Within r2SCAN, PdRhSb [P21/m] (NSP calculation) is found to have a theoretical E_g of 0.00 eV.
Within r2SCAN, Sr2BN2F [Pnma] is found to have a shear modulus of 22 GPa and a tensile modulus of 61 GPa.
Within r2SCAN, the (102) surface of La3Ta2N6 [I4/mmm] is found to have a surface formation energy of 1.45 J/m^2.
SbI [C2/m] was studied in the RPA on formation and cohesion (on r2SCAN's orbitals), where its cohesive energy E_coh from ACFDT-RPA equals 2.15 eV atom⁻¹ and its ΔE_f^RPA equals -0.196 eV atom⁻¹.
Within r2SCAN, BaMg2(PO4)2 [P-3] is found to have a heat of formation of -2.94 eV atom⁻¹.
Ga3Co2Ti3 [P63/mcm] was studied in PBEsol, where its V/N equals 13.8 A^3/atom.
Within r2SCAN+U fit to orders, Monte Carlo, FeTiO3 (iron titanium trioxide) [P-1] (transition: Néel) is found to have a Néel point from a spin-model fit to magnetic orders of 32 K. In the lab, FeTiO3 (ilmenite, R-3) shows a Néel temperature of 55 K (pure synthetic).
perovskite thulium cobaltite was studied in r2SCAN+U, where its density equals 9.22 g/cc and its formation energy ΔE_cp relative to the most competing phases equals 1 meV per atom.
Within r2SCAN, Ti4ZrN [C2/c] is found to have a compression modulus of 135 GPa.
FeCoBi2O6 [R3] was studied in HSE06, where its Young's modulus calculated with HSE06 equals 153 GPa, its shear modulus equals 59.3 GPa and its K_HSE06 equals 121 GPa.
MgVF5 [C2/c] was studied in r2SCAN+U, where its magnetic moment equals 0.00 μB per atom.
Ba4P2O [I4/mmm] was studied in AFQMC on cohesion (against r2SCAN+rVV10), where its change in cohesive energy on going from DFT to auxiliary-field QMC equals -0.31 eV atom⁻¹.